scheelite-type SrMoO₄ (space group I4₁/a), molybdenum-site nickel (Ni_Mo), 1 out of 4 by HSE06 → cell parameter a 5.408 Å, length of lattice vector c 12.17 Å, average distance from the dopant site to its 4 nearest neighbors 1.724 Å, volume change per atom 0.462 %
In₇GaSe₈, 2D sheet by r2SCAN → cell parameter a 8.005 Å, b 13.86 Å, thickness between the outermost atoms 5.447 Å
monoclinic ZrTaIr₂Si₂ (space group P2₁/m) by r2SCAN → cell parameter a 6.482 Å, b 3.872 Å, length of lattice vector c 7.324 Å
tetragonal NiAlS₂ (space group I-42d), nickel-site platinum (Pt_Ni), x_Pt = 10% by r2SCAN → cell parameter a 5.268 Å, length of lattice vector c 10.34 Å, average distance from the dopant site to its 4 nearest neighbors 2.384 Å, volume change per atom 1.194 %
corundum-type V₂O₃, vanadium-site antimony (Sb_V), 1 out of 16 by r2SCAN → cell parameter a 5.049 Å, length of lattice vector c 13.92 Å, average distance from the dopant site to its 6 nearest neighbors 2.182 Å, volume change per atom 2.402 %
LiNbO3-type MgTiO3 (space group R3c) by r2SCAN → cell parameter a 5.067 Å, length of lattice vector c 13.73 Å; vs observed: a = 5.077, c = 13.716 Å (LiNbO3-type, quenched from 21 GPa and 1600 °C, measured at ambient pressure, powder X-ray diffraction)
HfTiPd4Al2 (space group P-6m2) by r2SCAN → cell parameter a 4.236 Å, length of lattice vector c 8.390 Å, crystallographic density D_x 8.990 g/cm3, average distance from each atom to its closest neighbor 2.609 Å, minimum nearest-neighbour distance 2.526 Å
cubic Ta₃Al (space group Pm-3n) by r2SCAN → cell parameter a 5.179 Å
tetragonal MnCo₃Ga₄ (space group P4/mmm), cobalt-site iron (Fe_Co) (8-fold site), 1 out of 12 by r2SCAN (remark: doubtful) → cell parameter a 2.875 Å, length of lattice vector c 11.84 Å, average distance from the dopant site to its 8 nearest neighbors 2.480 Å, volume change per atom 0.352 %
monoclinic Ag₂Zn₃Al₂ (space group C2/m) by r2SCAN → cell parameter a 8.639 Å, b 3.808 Å, length of lattice vector c 6.690 Å
CaPdZn11 (space group P-1) by r2SCAN → cell parameter a 5.087 Å, b 6.698 Å, length of lattice vector c 6.824 Å
Mo₂GaC MAX phase, molybdenum-site platinum (Pt_Mo), 1 out of 16 by r2SCAN → cell parameter a 3.038 Å, length of lattice vector c 13.30 Å, average distance from the dopant site to its 3 nearest neighbors 2.447 Å, volume change per atom 0.138 %